Relaxed structures from a DFT study of Ge at the coincidence interface of Ru(0001) with β-Si3N4(0001)

They can include metastable forms and reference structures, such as a clean host or a free molecule. Learned potentials proposed many of the starting structures, and made any amorphous part.

A periodic cell (GeN96Ru149Si72), relaxed in r2SCAN with the first 67 atoms held:
318
Lattice="13.5215 0 0 -6.7608 11.71 0 0 0 24.551" pbc="T T T"
Ru 2.24 0.791 0.638
Ru 4.955 5.45 0.638
Ru -3.128 5.488 0.618
Ru -0.438 5.472 0.638
Ru 6.314 7.772 0.618
Ru -3.189 10.163 0.618
Ru 4.944 0.763 0.735
Ru -0.457 0.888 0.662
Ru -1.814 3.144 0.735
Ru 6.22 3.066 0.662
Ru 9.002 3.11 0.68
Ru 7.588 5.405 0.707
Ru -1.715 7.775 0.707
Ru 0.995 7.759 0.662
Ru 3.627 7.806 0.735
Ru -0.434 10.147 0.68
Ru -5.877 10.243 0.707
Ru 4.95 10.166 0.68
Ru 7.614 0.785 0.839
Ru 10.392 0.82 0.839
Ru 3.578 3.05 0.823
Ru 0.849 3.183 0.823
Ru 2.329 5.48 0.823
Ru -4.508 7.808 0.788
Ru 2.273 10.108 0.839
N 11.282 1.07 21.818
N 2.063 1.39 21.819
N 6.953 1.432 21.818
N 4.525 4.998 21.819
N 0.169 5.326 21.819
N 8.827 5.316 21.804
N -2.257 8.893 21.804
N 2.044 9.211 21.818
N 6.948 9.215 21.804
Si 9.543 3.704 21.879
Si -1.563 5.524 21.944
Si 5.563 6.399 21.944
Si 5.194 9.401 21.879
Si -1.219 10.318 21.879
Si -4.003 11.5 21.944
N 4.497 0.027 22.009
Si 5.221 1.648 21.953
Si -1.186 2.462 21.953
N -2.228 3.9 22.009
Si 2.723 7.603 21.953
N 4.488 7.787 22.009
N 9.013 0.001 23.216
Si 10.805 0.17 23.215
Si 7.971 1.469 23.215
N 8.974 2.833 23.203
N 2.252 3.904 23.213
Si 8.375 6.158 23.232
N -4.508 7.808 23.184
Si -2.761 8.08 23.232
Si 7.904 9.185 23.232
Si 1.502 10.075 23.215
N -0.181 10.261 23.203
N 4.724 10.329 23.203
Si 1.597 2.174 23.281
Si 4.079 4.202 23.281
Si 1.082 5.337 23.281
N -0.166 2.264 23.372
N 4.882 2.631 23.372
N -2.109 6.414 23.38
N 6.606 6.427 23.38
N 2.041 6.818 23.372
N -4.501 10.583 23.38
Ru 10.341 3.921 2.738
Ru 4.985 8.603 2.737
Ru -1.804 10.902 2.738
Ru 0.917 1.539 2.774
Ru 3.595 1.506 2.805
Ru 6.291 1.57 2.787
Ru 11.736 1.579 2.787
Ru -0.495 3.943 2.805
Ru 2.253 3.905 2.825
Ru 4.971 3.929 2.775
Ru 7.651 3.891 2.764
Ru -1.824 6.234 2.847
Ru 0.876 6.247 2.776
Ru 9.012 6.204 2.758
Ru 3.661 6.266 2.806
Ru 6.312 6.271 2.845
Ru -3.116 8.608 2.758
Ru -0.43 8.588 2.765
Ru 2.259 8.568 2.785
Ru 7.626 8.614 2.757
Ru -4.486 10.92 2.846
Ru 6.301 10.948 2.764
Ru 8.995 1.583 2.864
Ru 0.896 10.903 2.864
Ru 3.634 10.941 2.863
Ru 2.248 0.778 4.921
Ru 4.964 0.769 4.934
Ru 7.648 0.779 4.934
Ru 10.369 0.795 4.934
Ru 13.064 0.78 4.926
Ru 0.887 3.117 4.922
Ru 3.617 3.118 4.923
Ru 6.314 3.12 4.926
Ru 9.016 3.145 4.923
Ru 11.705 3.123 4.935
Ru -0.452 5.471 4.921
Ru 2.253 5.48 4.923
Ru 4.964 5.464 4.923
Ru 7.667 5.458 4.908
Ru 10.356 5.454 4.925
Ru -4.508 7.808 4.907
Ru -1.801 7.817 4.905
Ru 0.901 7.813 4.925
Ru 3.611 7.82 4.934
Ru 6.304 7.821 4.923
Ru -3.143 10.146 4.923
Ru -0.471 10.142 4.924
Ru 2.262 10.139 4.934
Ru 4.974 10.136 4.923
Ru 7.651 10.149 4.907
Ru 9.021 6.267 7.05
Ru -3.171 8.586 7.049
Ru 7.677 8.577 7.049
Ru 0.902 1.553 7.067
Ru 3.611 1.569 7.078
Ru 6.316 1.585 7.096
Ru 9.022 1.566 7.095
Ru 11.739 1.551 7.096
Ru -0.448 3.901 7.08
Ru 2.255 3.906 7.067
Ru 4.969 3.91 7.067
Ru 7.676 3.901 7.07
Ru 10.377 3.889 7.073
Ru 3.601 6.249 7.078
Ru 6.317 6.243 7.088
Ru -1.798 6.254 7.086
Ru 0.894 6.255 7.068
Ru -0.451 8.603 7.07
Ru 2.235 8.583 7.094
Ru 4.943 8.592 7.074
Ru -4.511 10.932 7.087
Ru -1.792 10.947 7.074
Ru 0.898 10.936 7.091
Ru 3.607 10.928 7.094
Ru 6.302 10.925 7.067
Ru -0.429 0.747 9.243
Ru 2.249 0.811 9.17
Ru 7.664 0.796 9.223
Ru 10.377 0.774 9.223
Ru 4.963 0.858 9.213
Ru -1.741 3.082 9.214
Ru 0.897 3.088 9.189
Ru 3.643 3.138 9.187
Ru 9.024 3.119 9.219
Ru 6.33 3.161 9.242
Ru 4.937 5.449 9.171
Ru -0.425 5.457 9.172
Ru 2.223 5.492 9.187
Ru 7.727 5.457 9.158
Ru 10.351 5.467 9.152
Ru -4.507 7.809 9.239
Ru 0.863 7.81 9.24
Ru 3.538 7.776 9.212
Ru 6.32 7.821 9.152
Ru -1.826 7.868 9.157
Ru -3.147 10.136 9.153
Ru 2.241 10.146 9.222
Ru 4.95 10.147 9.218
Ru 7.622 10.1 9.157
Ru -0.451 10.16 9.218
Ru -1.842 6.279 11.116
Ru 6.36 6.268 11.116
Ru -4.513 10.885 11.114
Ge 2.258 3.905 11.246
Ru 10.534 3.915 11.231
Ru 4.885 8.442 11.232
Ru -1.891 11.068 11.233
Ru 11.73 1.419 11.292
Ru 9.037 1.508 11.275
Ru 6.428 1.645 11.293
Ru 7.657 4.008 11.335
Ru 9.04 6.185 11.309
Ru -0.535 8.537 11.329
Ru -3.11 8.642 11.312
Ru 7.596 8.6 11.31
Ru 2.128 8.652 11.292
Ru 3.549 10.943 11.273
Ru 6.406 10.885 11.331
Ru 0.938 10.976 11.272
Ru 0.953 1.485 11.363
Ru 3.546 1.679 11.393
Ru -0.31 3.91 11.399
Ru 5.002 3.985 11.363
Ru 3.53 6.136 11.393
Ru 0.808 6.252 11.361
N 2.103 1.375 13.238
N 4.52 5.037 13.237
N 0.139 5.297 13.236
N 8.661 5.289 13.226
N -2.156 8.762 13.228
N 7.009 9.371 13.227
N 11.31 1.215 13.321
N 6.815 1.382 13.32
Si 5.102 1.548 13.331
Si -1.209 2.615 13.329
Si 9.368 3.725 13.303
Si -1.59 5.586 13.293
Si 5.632 6.389 13.292
Si 2.868 7.547 13.332
N 2.159 9.116 13.322
Si 5.301 9.54 13.304
Si -1.152 10.153 13.305
Si -4.043 11.445 13.293
N 11.131 3.975 13.363
N 4.636 7.887 13.363
N -2.248 11.557 13.364
N 9.014 0.001 14.55
Si 10.766 0.257 14.627
Si 7.916 1.389 14.627
Si 1.571 2.294 14.626
N 2.254 3.904 14.551
Si 3.988 4.118 14.626
Si 1.2 5.298 14.626
Si 8.279 6.207 14.643
N 9.013 7.806 14.581
Si -2.757 7.971 14.644
Si 7.995 9.242 14.643
Si 1.6 10.065 14.627
N -0.177 2.517 14.727
N 4.67 2.493 14.728
N 8.929 2.831 14.704
N 2.266 6.701 14.728
N -0.156 10.221 14.704
N 4.747 10.368 14.704
N -2.054 6.39 14.752
N 6.559 6.39 14.752
N -4.508 10.641 14.752
N 4.518 0.002 16.113
N 11.267 1.058 16.114
N 2.022 1.428 16.104
N 6.972 1.423 16.115
Si 5.221 1.623 16.145
Si -1.206 2.474 16.144
Si 9.497 3.71 16.116
N 11.262 3.893 16.113
N 4.513 4.941 16.104
N 0.225 5.342 16.104
N 8.781 5.328 16.092
Si -1.537 5.508 16.148
Si 5.537 6.383 16.148
Si 2.743 7.614 16.145
N 4.499 7.817 16.113
N -2.245 8.845 16.093
N 2.042 9.231 16.115
N 6.983 9.248 16.093
Si 5.224 9.437 16.116
Si -1.202 10.274 16.116
Si -4.003 11.53 16.148
N 9.014 0.001 17.53
Si 10.771 0.195 17.538
Si 7.967 1.425 17.539
Si 1.538 2.288 17.542
N 2.253 3.904 17.531
Si 4.009 4.093 17.542
Si 1.21 5.33 17.542
Si 8.296 6.191 17.53
N -4.508 7.807 17.52
Si -2.75 7.994 17.53
Si 7.973 9.236 17.53
Si 1.542 10.092 17.539
N -0.221 2.459 17.583
N 4.74 2.484 17.583
N 8.995 2.866 17.553
N -2.018 6.381 17.581
N 6.533 6.364 17.581
N 2.238 6.768 17.584
N -0.22 10.262 17.553
N 4.744 10.294 17.553
N -4.518 10.677 17.582
N 4.504 0.003 19.03
N 11.286 1.036 18.981
N 2.016 1.422 18.986
N 6.98 1.451 18.982
Si 5.22 1.62 19.027
Si -1.209 2.476 19.027
Si 9.512 3.715 18.989
N -2.252 3.905 19.03
N 4.52 4.941 18.986
N 0.221 5.35 18.986
N 8.775 5.325 18.968
Si -1.539 5.52 19.024
Si 5.548 6.379 19.024
Si 2.747 7.616 19.027
N 4.505 7.805 19.03
N -2.24 8.842 18.968
N 2.013 9.225 18.982
N 6.983 9.255 18.968
Si 5.22 9.422 18.989
Si -1.213 10.286 18.989
Si -4.012 11.523 19.024
N 9.013 0.001 20.44
Si 10.776 0.181 20.408
Si 7.976 1.437 20.408
Si 1.538 2.287 20.419
N 9.017 2.867 20.42
N 2.252 3.904 20.445
Si 4.01 4.094 20.419
Si 1.209 5.332 20.419
Si 8.296 6.195 20.397
N -4.508 7.808 20.418
Si -2.753 7.993 20.397
Si 7.975 9.235 20.397
Si 1.528 10.094 20.408
N -0.231 10.281 20.42
N 4.732 10.274 20.419
N -0.217 2.463 20.471
N 4.735 2.486 20.471
N -2.031 6.382 20.468
N 6.54 6.375 20.468
N 2.239 6.763 20.471
N -4.513 10.666 20.468

A periodic cell (GeN96Ru149Si72), relaxed in r2SCAN with the first 67 atoms held:
318
Lattice="13.5215 0 0 -6.7608 11.71 0 0 0 24.551" pbc="T T T"
Ru 2.24 0.791 0.638
Ru 4.955 5.45 0.638
Ru -3.128 5.488 0.618
Ru -0.438 5.472 0.638
Ru 6.314 7.772 0.618
Ru -3.189 10.163 0.618
Ru 4.944 0.763 0.735
Ru -0.457 0.888 0.662
Ru -1.814 3.144 0.735
Ru 6.22 3.066 0.662
Ru 9.002 3.11 0.68
Ru 7.588 5.405 0.707
Ru -1.715 7.775 0.707
Ru 0.995 7.759 0.662
Ru 3.627 7.806 0.735
Ru -0.434 10.147 0.68
Ru -5.877 10.243 0.707
Ru 4.95 10.166 0.68
Ru 7.614 0.785 0.839
Ru 10.392 0.82 0.839
Ru 3.578 3.05 0.823
Ru 0.849 3.183 0.823
Ru 2.329 5.48 0.823
Ru -4.508 7.808 0.788
Ru 2.273 10.108 0.839
N 11.282 1.07 21.818
N 2.063 1.39 21.819
N 6.953 1.432 21.818
N 4.525 4.998 21.819
N 0.169 5.326 21.819
N 8.827 5.316 21.804
N -2.257 8.893 21.804
N 2.044 9.211 21.818
N 6.948 9.215 21.804
Si 9.543 3.704 21.879
Si -1.563 5.524 21.944
Si 5.563 6.399 21.944
Si 5.194 9.401 21.879
Si -1.219 10.318 21.879
Si -4.003 11.5 21.944
N 4.497 0.027 22.009
Si 5.221 1.648 21.953
Si -1.186 2.462 21.953
N -2.228 3.9 22.009
Si 2.723 7.603 21.953
N 4.488 7.787 22.009
N 9.013 0.001 23.216
Si 10.805 0.17 23.215
Si 7.971 1.469 23.215
N 8.974 2.833 23.203
N 2.252 3.904 23.213
Si 8.375 6.158 23.232
N -4.508 7.808 23.184
Si -2.761 8.08 23.232
Si 7.904 9.185 23.232
Si 1.502 10.075 23.215
N -0.181 10.261 23.203
N 4.724 10.329 23.203
Si 1.597 2.174 23.281
Si 4.079 4.202 23.281
Si 1.082 5.337 23.281
N -0.166 2.264 23.372
N 4.882 2.631 23.372
N -2.109 6.414 23.38
N 6.606 6.427 23.38
N 2.041 6.818 23.372
N -4.501 10.583 23.38
Ru 10.34 3.921 2.734
Ru 4.982 8.601 2.735
Ru -1.807 10.897 2.736
Ru 0.911 1.539 2.778
Ru 3.591 1.504 2.802
Ru 6.285 1.565 2.783
Ru 11.733 1.575 2.786
Ru -0.496 3.937 2.808
Ru 2.249 3.904 2.819
Ru 4.962 3.924 2.775
Ru 7.646 3.886 2.769
Ru -1.831 6.232 2.846
Ru 0.873 6.243 2.779
Ru 9.011 6.201 2.755
Ru 3.652 6.263 2.808
Ru 6.306 6.27 2.836
Ru -3.119 8.605 2.759
Ru -0.435 8.585 2.764
Ru 2.255 8.565 2.786
Ru 7.622 8.612 2.755
Ru -4.492 10.913 2.843
Ru 6.299 10.945 2.763
Ru 8.991 1.577 2.859
Ru 0.891 10.899 2.862
Ru 3.631 10.936 2.862
Ru 2.241 0.77 4.909
Ru 4.948 0.76 4.929
Ru 7.638 0.771 4.932
Ru 10.367 0.784 4.929
Ru 13.061 0.776 4.925
Ru 0.879 3.11 4.923
Ru 3.601 3.106 4.92
Ru 6.296 3.114 4.916
Ru 9.009 3.135 4.912
Ru 11.703 3.117 4.931
Ru 10.35 5.449 4.928
Ru -0.461 5.465 4.913
Ru 2.244 5.474 4.925
Ru 4.952 5.458 4.909
Ru 7.656 5.452 4.896
Ru -1.807 7.809 4.907
Ru 0.894 7.801 4.929
Ru 3.602 7.812 4.936
Ru 6.295 7.819 4.917
Ru 9.005 7.805 4.901
Ru -3.152 10.138 4.922
Ru -0.478 10.133 4.924
Ru 2.255 10.13 4.933
Ru 4.967 10.13 4.923
Ru 7.644 10.142 4.908
Ru 2.239 3.897 7.042
Ru 9.021 6.256 7.02
Ru -3.183 8.572 7.048
Ru 9.01 1.538 7.065
Ru 11.728 1.538 7.089
Ru 0.888 1.556 7.092
Ru 3.595 1.571 7.091
Ru 6.299 1.55 7.058
Ru -0.449 3.881 7.094
Ru 4.92 3.903 7.058
Ru 7.659 3.887 7.05
Ru 10.373 3.889 7.053
Ru -1.82 6.24 7.092
Ru 0.896 6.239 7.091
Ru 3.579 6.233 7.094
Ru 6.289 6.243 7.053
Ru -0.464 8.586 7.071
Ru 2.224 8.57 7.092
Ru 4.932 8.584 7.072
Ru 7.667 8.564 7.059
Ru -4.524 10.917 7.084
Ru -1.809 10.93 7.069
Ru 0.884 10.926 7.085
Ru 3.597 10.915 7.09
Ru 6.291 10.916 7.073
Ru 6.271 3.133 9.131
Ru 9.022 3.089 9.139
Ru 7.71 5.454 9.079
Ru 6.306 7.798 9.144
Ru 2.237 0.792 9.166
Ru 4.947 0.834 9.197
Ru 7.652 0.785 9.209
Ru 10.362 0.757 9.213
Ru -1.769 3.075 9.213
Ru -0.443 5.447 9.162
Ru 4.927 5.434 9.159
Ru 10.312 5.44 9.179
Ru 0.847 7.796 9.248
Ru 3.532 7.77 9.216
Ru 8.997 7.775 9.243
Ru -1.843 7.85 9.161
Ru -3.167 10.116 9.156
Ru -0.459 10.144 9.212
Ru 2.221 10.135 9.215
Ru 4.934 10.139 9.217
Ru 7.609 10.084 9.161
Ru 13.08 0.736 9.252
Ru 0.889 3.084 9.262
Ru 3.615 3.131 9.251
Ru 2.213 5.476 9.264
Ru 6.362 6.248 11.108
Ru -1.858 6.256 11.113
Ru -4.529 10.871 11.119
Ge 7.618 3.911 11.162
Ru 4.906 8.447 11.226
Ru -1.883 11.04 11.213
Ru 11.705 1.409 11.291
Ru 9.037 1.487 11.251
Ru 6.41 1.651 11.269
Ru -0.387 3.885 11.349
Ru 2.261 3.899 11.254
Ru 10.465 3.876 11.268
Ru 0.812 6.208 11.349
Ru -3.14 8.608 11.316
Ru -0.569 8.551 11.337
Ru 2.119 8.642 11.289
Ru 7.588 8.575 11.325
Ru 3.514 10.931 11.267
Ru 6.377 10.85 11.338
Ru 0.911 10.976 11.271
Ru 0.964 1.501 11.361
Ru 3.553 1.651 11.376
Ru 4.926 3.976 11.373
Ru 8.988 6.133 11.356
Ru 3.537 6.165 11.388
N 2.122 1.41 13.219
N 4.529 5.053 13.227
N 0.195 5.332 13.227
N -2.124 8.778 13.221
N 7.027 9.384 13.23
N 11.352 1.213 13.33
N 6.85 1.376 13.316
Si 5.14 1.562 13.324
Si -1.158 2.595 13.33
Si -1.532 5.619 13.294
Si 5.671 6.396 13.292
Si 2.897 7.571 13.335
N 2.191 9.139 13.322
Si 5.315 9.544 13.312
Si -1.125 10.178 13.305
Si -4.027 11.47 13.281
Si 9.476 3.838 13.399
N -2.288 3.986 13.373
N 8.873 5.408 13.358
N 4.665 7.89 13.362
N -2.232 11.576 13.351
N 2.282 3.922 14.527
N 9.041 0.022 14.555
Si 10.791 0.268 14.632
Si 7.947 1.415 14.62
Si 1.602 2.313 14.626
Si 4.017 4.132 14.619
Si 1.234 5.324 14.624
N -4.474 7.872 14.627
Si -2.721 7.999 14.648
Si 1.624 10.085 14.628
N -0.141 2.526 14.734
N 4.698 2.507 14.717
N 8.963 2.868 14.715
Si 8.343 6.267 14.7
N 2.298 6.722 14.73
Si 8.017 9.284 14.652
N -0.133 10.236 14.708
N 4.763 10.375 14.71
N -4.497 10.688 14.748
N -2 6.423 14.755
N 6.6 6.397 14.756
N 4.544 0.02 16.11
N 11.291 1.072 16.118
N 6.999 1.447 16.109
N 2.053 1.453 16.105
Si 5.248 1.641 16.139
Si -1.184 2.49 16.146
Si 9.517 3.738 16.145
N -2.236 3.913 16.12
N 4.537 4.953 16.099
N 0.253 5.353 16.099
N 8.811 5.358 16.142
Si -1.508 5.53 16.149
Si 5.566 6.395 16.148
Si 2.768 7.631 16.149
N 4.525 7.829 16.116
N -2.219 8.868 16.101
N 2.064 9.247 16.117
N 7.001 9.274 16.097
Si 5.243 9.45 16.121
Si -1.177 10.292 16.12
Si -3.977 11.554 16.149
N 9.031 0.014 17.532
Si 10.787 0.208 17.54
Si 7.984 1.438 17.54
Si 1.557 2.303 17.544
N 2.272 3.918 17.526
Si 4.029 4.106 17.538
Si 1.229 5.343 17.542
N -4.493 7.826 17.539
Si -2.733 8.01 17.532
Si 7.989 9.254 17.534
Si 1.56 10.105 17.542
N -0.203 2.473 17.587
N 4.76 2.497 17.579
N 9.011 2.878 17.566
Si 8.311 6.211 17.562
N -1.996 6.398 17.582
N 6.548 6.379 17.592
N 2.255 6.781 17.583
N -0.201 10.279 17.559
N 4.755 10.305 17.556
N -4.501 10.695 17.578
N 4.515 0.012 19.03
N 11.297 1.045 18.984
N 2.028 1.433 18.987
N 6.991 1.459 18.979
Si 5.231 1.629 19.024
Si -1.198 2.485 19.029
Si 9.523 3.724 19.001
N -2.241 3.914 19.033
N 4.53 4.949 18.986
N 8.786 5.334 18.989
N 0.233 5.357 18.982
Si -1.527 5.53 19.023
Si 5.555 6.39 19.028
Si 2.756 7.625 19.03
N 4.514 7.814 19.034
N -2.228 8.853 18.973
N 2.023 9.233 18.984
N 6.992 9.268 18.968
Si 5.229 9.431 18.99
Si -1.202 10.296 18.991
Si -4 11.533 19.026
N 9.018 0.005 20.44
Si 10.781 0.185 20.407
Si 7.98 1.44 20.409
Si 1.543 2.292 20.421
N 9.023 2.868 20.423
N 2.257 3.909 20.444
Si 4.016 4.098 20.417
Si 1.213 5.335 20.42
Si 8.299 6.203 20.408
N -4.504 7.814 20.424
Si -2.748 7.998 20.396
Si 7.979 9.241 20.399
Si 1.532 10.098 20.41
N -0.226 10.287 20.424
N 4.737 10.279 20.421
N -0.212 2.467 20.474
N 4.741 2.49 20.469
N -2.024 6.387 20.468
N 6.543 6.381 20.473
N 2.244 6.767 20.47
N -4.508 10.671 20.466

A periodic cell (GeN96Ru149Si72), relaxed in r2SCAN with the first 67 atoms held:
318
Lattice="13.5215 0 0 -6.7608 11.71 0 0 0 24.551" pbc="T T T"
Ru 2.24 0.791 0.638
Ru 4.955 5.45 0.638
Ru -3.128 5.488 0.618
Ru -0.438 5.472 0.638
Ru 6.314 7.772 0.618
Ru -3.189 10.163 0.618
Ru 4.944 0.763 0.735
Ru -0.457 0.888 0.662
Ru -1.814 3.144 0.735
Ru 6.22 3.066 0.662
Ru 9.002 3.11 0.68
Ru 7.588 5.405 0.707
Ru -1.715 7.775 0.707
Ru 0.995 7.759 0.662
Ru 3.627 7.806 0.735
Ru -0.434 10.147 0.68
Ru -5.877 10.243 0.707
Ru 4.95 10.166 0.68
Ru 7.614 0.785 0.839
Ru 10.392 0.82 0.839
Ru 3.578 3.05 0.823
Ru 0.849 3.183 0.823
Ru 2.329 5.48 0.823
Ru -4.508 7.808 0.788
Ru 2.273 10.108 0.839
N 11.282 1.07 21.818
N 2.063 1.39 21.819
N 6.953 1.432 21.818
N 4.525 4.998 21.819
N 0.169 5.326 21.819
N 8.827 5.316 21.804
N -2.257 8.893 21.804
N 2.044 9.211 21.818
N 6.948 9.215 21.804
Si 9.543 3.704 21.879
Si -1.563 5.524 21.944
Si 5.563 6.399 21.944
Si 5.194 9.401 21.879
Si -1.219 10.318 21.879
Si -4.003 11.5 21.944
N 4.497 0.027 22.009
Si 5.221 1.648 21.953
Si -1.186 2.462 21.953
N -2.228 3.9 22.009
Si 2.723 7.603 21.953
N 4.488 7.787 22.009
N 9.013 0.001 23.216
Si 10.805 0.17 23.215
Si 7.971 1.469 23.215
N 8.974 2.833 23.203
N 2.252 3.904 23.213
Si 8.375 6.158 23.232
N -4.508 7.808 23.184
Si -2.761 8.08 23.232
Si 7.904 9.185 23.232
Si 1.502 10.075 23.215
N -0.181 10.261 23.203
N 4.724 10.329 23.203
Si 1.597 2.174 23.281
Si 4.079 4.202 23.281
Si 1.082 5.337 23.281
N -0.166 2.264 23.372
N 4.882 2.631 23.372
N -2.109 6.414 23.38
N 6.606 6.427 23.38
N 2.041 6.818 23.372
N -4.501 10.583 23.38
Ru 10.34 3.925 2.735
Ru 4.984 8.604 2.734
Ru -1.806 10.903 2.736
Ru 0.913 1.544 2.78
Ru 3.595 1.512 2.808
Ru 6.289 1.572 2.788
Ru 11.737 1.584 2.784
Ru -0.494 3.943 2.808
Ru 2.253 3.908 2.82
Ru 4.966 3.929 2.78
Ru 7.648 3.894 2.762
Ru -1.827 6.24 2.844
Ru 0.878 6.249 2.781
Ru 9.011 6.207 2.757
Ru 3.655 6.268 2.809
Ru 6.311 6.274 2.842
Ru -3.118 8.611 2.757
Ru -0.433 8.59 2.761
Ru 2.256 8.567 2.783
Ru 7.625 8.617 2.756
Ru -4.489 10.92 2.845
Ru 6.301 10.952 2.759
Ru 8.992 1.587 2.859
Ru 0.892 10.907 2.859
Ru 3.631 10.943 2.869
Ru -0.457 0.79 4.931
Ru 2.246 0.783 4.912
Ru 4.956 0.779 4.935
Ru 7.641 0.787 4.935
Ru 10.367 0.802 4.927
Ru 0.885 3.124 4.928
Ru 3.613 3.121 4.929
Ru 6.305 3.127 4.926
Ru 11.705 3.132 4.932
Ru 9.012 3.156 4.919
Ru -0.455 5.476 4.91
Ru 2.249 5.486 4.929
Ru 4.958 5.471 4.912
Ru 7.663 5.465 4.905
Ru 10.353 5.461 4.923
Ru -4.512 7.815 4.906
Ru -1.803 7.823 4.905
Ru 0.896 7.809 4.925
Ru 3.606 7.822 4.938
Ru 6.302 7.823 4.917
Ru -0.478 10.146 4.922
Ru 2.256 10.141 4.929
Ru 4.971 10.141 4.917
Ru -3.147 10.152 4.923
Ru 7.651 10.155 4.907
Ru 2.251 3.916 7.048
Ru 9.015 6.273 7.046
Ru -3.174 8.596 7.048
Ru 0.89 1.576 7.1
Ru 3.603 1.592 7.096
Ru 6.31 1.592 7.096
Ru 8.999 1.585 7.061
Ru 11.743 1.569 7.069
Ru -0.44 3.902 7.097
Ru 4.947 3.911 7.089
Ru 7.665 3.918 7.063
Ru 10.372 3.901 7.076
Ru -1.803 6.266 7.084
Ru 0.904 6.257 7.095
Ru 3.582 6.256 7.099
Ru 6.313 6.254 7.081
Ru -0.454 8.606 7.074
Ru 2.236 8.577 7.067
Ru 4.935 8.59 7.058
Ru 7.671 8.586 7.051
Ru -4.516 10.937 7.086
Ru 3.6 10.937 7.086
Ru 6.307 10.945 7.052
Ru -1.799 10.951 7.072
Ru 0.878 10.951 7.061
Ru 10.36 0.811 9.134
Ru 6.307 7.833 9.145
Ru 2.213 10.153 9.146
Ru 2.242 0.814 9.164
Ru 7.66 0.805 9.205
Ru 4.95 0.864 9.21
Ru -1.75 3.087 9.216
Ru 9.014 3.126 9.198
Ru 6.318 3.175 9.239
Ru -0.431 5.469 9.166
Ru 4.935 5.463 9.162
Ru 7.716 5.473 9.156
Ru 10.347 5.483 9.153
Ru -4.514 7.818 9.236
Ru 3.531 7.807 9.23
Ru -1.83 7.878 9.157
Ru -3.153 10.149 9.159
Ru 7.614 10.112 9.157
Ru -0.442 10.17 9.213
Ru 4.962 10.154 9.159
Ru 13.07 0.754 9.262
Ru 0.896 3.101 9.269
Ru 3.63 3.148 9.266
Ru 2.218 5.494 9.271
Ru 0.863 7.82 9.258
Ru -1.843 6.29 11.118
Ru 6.348 6.29 11.11
Ru -4.529 10.889 11.114
Ru 10.496 3.917 11.223
Ge 3.578 10.906 11.178
Ru -1.849 11.045 11.217
Ru 11.666 1.388 11.313
Ru 9.005 1.579 11.252
Ru 6.41 1.656 11.282
Ru 2.254 3.912 11.262
Ru 7.712 3.985 11.303
Ru 9.031 6.195 11.314
Ru 4.905 8.494 11.255
Ru -3.119 8.646 11.313
Ru -0.552 8.569 11.339
Ru 7.601 8.601 11.31
Ru 2.128 8.697 11.306
Ru 6.411 10.876 11.338
Ru 0.909 11.023 11.28
Ru 0.966 1.505 11.367
Ru 3.558 1.669 11.396
Ru -0.353 3.893 11.386
Ru 4.964 3.995 11.352
Ru 0.827 6.237 11.367
Ru 3.549 6.183 11.369
N 2.112 1.377 13.228
N 4.521 5.001 13.225
N 0.165 5.29 13.225
N 8.685 5.273 13.231
N -2.149 8.759 13.231
N 7.042 9.336 13.247
N 11.354 1.211 13.349
N 6.824 1.355 13.314
Si 5.112 1.532 13.333
Si -1.183 2.607 13.332
Si 9.395 3.709 13.313
Si -1.569 5.584 13.285
Si 5.636 6.351 13.286
Si 2.848 7.523 13.337
Si -1.147 10.153 13.318
Si -4.041 11.434 13.287
N 11.159 3.97 13.359
N 4.628 7.845 13.371
N 2.098 9.049 13.357
Si 5.348 9.459 13.355
N -2.247 11.55 13.363
N 2.265 3.888 14.525
N 2.267 11.688 14.538
Si 10.78 0.239 14.625
Si 7.929 1.37 14.621
Si 1.583 2.282 14.626
Si 4 4.098 14.623
Si 1.211 5.281 14.628
Si 8.291 6.189 14.643
N -4.491 7.788 14.593
Si -2.74 7.958 14.646
Si 1.598 10.042 14.634
N -0.157 2.518 14.734
N 4.68 2.477 14.727
N 8.945 2.813 14.708
N -2.029 6.381 14.75
N 6.566 6.365 14.747
N 2.286 6.666 14.742
Si 8.021 9.225 14.662
N -0.155 10.222 14.718
N 4.754 10.339 14.7
N -4.498 10.636 14.755
N 11.28 1.039 16.114
N 2.031 1.42 16.104
N 6.983 1.411 16.111
Si 5.233 1.612 16.146
Si -1.197 2.461 16.143
Si 9.505 3.697 16.12
N 11.27 3.88 16.112
N 4.521 4.926 16.099
N 0.233 5.325 16.104
N 8.79 5.315 16.096
Si -1.527 5.495 16.148
Si 5.546 6.368 16.146
Si 2.751 7.599 16.149
N 4.509 7.803 16.118
N -2.237 8.836 16.096
N 2.047 9.215 16.124
N 6.993 9.236 16.101
Si 5.232 9.422 16.127
Si -1.197 10.266 16.124
N -2.236 11.703 16.119
Si -3.994 11.522 16.152
Si 10.777 0.186 17.54
Si 7.974 1.416 17.539
Si 1.544 2.28 17.541
N 2.26 3.895 17.524
Si 4.017 4.084 17.54
Si 1.217 5.321 17.544
Si 8.303 6.182 17.531
N -4.502 7.798 17.524
Si -2.744 7.985 17.532
Si 7.98 9.228 17.538
Si 1.547 10.082 17.543
N 2.259 11.701 17.529
N -0.215 2.45 17.584
N 4.749 2.476 17.582
N 9.002 2.856 17.557
N -2.011 6.372 17.579
N 6.54 6.353 17.58
N 2.245 6.758 17.589
N -0.214 10.255 17.56
N 4.749 10.284 17.556
N -4.513 10.67 17.585
N 11.29 1.03 18.981
N 2.021 1.418 18.987
N 6.985 1.445 18.981
Si 5.225 1.615 19.028
Si -1.205 2.47 19.027
Si 9.516 3.709 18.991
N -2.248 3.899 19.03
N 4.524 4.935 18.983
N 0.225 5.343 18.986
N 8.78 5.319 18.97
Si -1.534 5.514 19.025
Si 5.552 6.373 19.023
Si 2.751 7.61 19.03
N 4.51 7.799 19.032
N -2.235 8.837 18.969
N 2.017 9.219 18.986
N 6.986 9.249 18.972
Si 5.223 9.415 18.993
Si -1.21 10.28 18.992
Si -4.008 11.518 19.027
N -2.253 11.708 19.033
Si 10.777 0.179 20.409
Si 7.977 1.435 20.409
Si 1.54 2.285 20.419
N 9.02 2.864 20.421
N 2.255 3.902 20.442
Si 4.013 4.092 20.419
Si 1.21 5.329 20.421
Si 8.298 6.192 20.397
N -4.506 7.805 20.419
Si -2.751 7.99 20.398
Si 7.978 9.232 20.401
Si 1.529 10.092 20.409
N -0.229 10.279 20.422
N 4.734 10.272 20.419
N 2.254 11.708 20.44
N -0.215 2.46 20.471
N 4.738 2.484 20.47
N -2.028 6.379 20.466
N 6.542 6.372 20.467
N 2.241 6.76 20.474
N -4.511 10.663 20.47
